r2SCAN meta-GGA run on hexagonal GaN (P6_3mc), N-site F at a c-type TSD, b = [0001], line direction [0001], lowest-energy core found, one defect every 10.4 Å along the line finished: distance from F to its nearest atom (in the bulk, charge +2) = 2.21 Å, Löwdin charge of F (in the bulk, charge +2) = -0.41 e